| crystal | space group | method | result |
|---|---|---|---|
| CuCdCl4 | C2/c | r2SCAN+U+rVV10 | shortest Cu–Cl distance 2.29 Å; shortest Cd–Cl distance 2.56 Å |
| C1 Ru6 Ta2 | No. 225 | r²SCAN | Vzz at the Ta nucleus 0.00 ×10²¹ V/m²; Vzz at the Ru nucleus -4.01 ×10²¹ V/m²; η of the EFG at Ru 0.00; size of the Ru NMR quadrupolar coupling CQ 44.6 MHz; max. NQR freq. (Ru) 13.4 MHz; Vzz at the C nucleus 0.00 ×10²¹ V/m² |
| Mg2 Pt3 Ti2 | No. 160 | r²SCAN | plasma energy ħω_p 0.33 eV; rms Fermi velocity ⟨v_F²⟩^(1/2) 2.03 ×10⁵ m/s; resistivity–mean free path product (ρλ) 963 ×10⁻¹⁶ Ω m²; minimum plasma frequency 0.31 eV; maximum plasma frequency 0.37 eV; ρλ along the most favorable axis 828 ×10⁻¹⁶ Ω m² |
| Ac2 Mo1 N6 W1 | No. 99 | HSE | calculated band-gap energy 0.00 eV |
| Cd1 Pt6 Sn1 | No. 123 | r²SCAN | smallest platinum–platinum separation d_min 2.82 Å; shortest Pt–Cd distance 2.83 Å; shortest Pt–Sn distance 2.83 Å |
| Al1 Ru2 Ti1 | No. 123 | r²SCAN | shortest Ru–Al distance 2.61 Å; shortest Ru–Ti distance 2.63 Å |
| Na3Cr2P3S12 | P21/c | r²SCAN | electron effective mass along a direction 28° from [101] 6.7 mₑ; me* along b 12 mₑ |
| In1 Mg2 Ru1 | No. 44 | r²SCAN | size of the In NMR quadrupolar coupling CQ 148 MHz; max. NQR freq. (In) 24.6 MHz |
| Au1 Fe2 Pt8 | No. 12 | r²SCAN | shortest Fe–Pt distance 2.63 Å; shortest Pt–Au distance 2.77 Å |
| Pd2 Ta3 | No. 139 | r²SCAN | Re(ε) at 633 nm 4.9; imaginary dielectric function ε2(633 nm) 18 |
| B2 Fe3 Zn1 | No. 12 | r²SCAN | Fe 3d PDOS at EF (states/eV/Fe atom) 0.65; Zn 3d PDOS at EF (states/eV/Zn atom) 0.016; B 2p PDOS at EF (states/eV/B atom) 0.14 |
| Fe1 Li2 O6 W1 | No. 1 | r2SCAN+U shifted to the HSE06 gap | n∞ 2.71; ε∞ 7.35; real refractive index (589 nm) 3.30; Δn(λ → ∞) 0.528; optical anisotropy Δn (589 nm) 1.291; direct absorption edge (α = 1 μm⁻¹) 1.47 eV |